Computed values

Pt2TiSe6 in P-3m1 / GFN1-xTB (tight binding) / volume 19 Å³/atom
Ga8SnGeO16 in P-1 / MACE-MPA-0+D3(BJ) (machine-learned potential) / volume 11 Å³/atom
Ga4AsSb3 in Amm2, -1% uniaxial strain parallel to [010] / SevenNet-0+D3(BJ) (machine-learned potential) / volume 27 Å³/atom
Zr2CSi in R-3m, at 2 GPa / PBE+rVV10L / volume 16 Å³/atom
TaWMoS6 in P3m1, +1.5% biaxial strain in the (0001) plane / rVV10 / volume 19 Å³/atom
Bi2ScSbTe6 in R3m / PET-MAD-S 1.6+D3(BJ) (machine-learned potential) / volume 33 Å³/atom
B2NP in P-3m1 / DFT-LDA / volume 10 Å³/atom
AuInSb2 in P3m1 / DFT (PBE) / volume 33 Å³/atom
Al3In2P2As3 in R3m, at 2 GPa / PBEsol+D3 / volume 23 Å³/atom
SnGe3 in P3m1 / GFN1-xTB (tight binding) / volume 26 Å³/atom
MgHg2STe2 in Imm2, +1% uniaxial strain parallel to [100] / DFT-LDA / volume 29 Å³/atom
TiMoS4 in P-3m1, -1.5% equibiaxial strain in (0001) / PBE+D3(BJ) / volume 17 Å³/atom